* GeSSe (space group P3m1, No. 156): PBE+D3 B0 36 GPa
* Hg2SSe (space group Pmc21, No. 26): PET-OMat-S+D3(BJ) (machine-learned potential) B0 51 GPa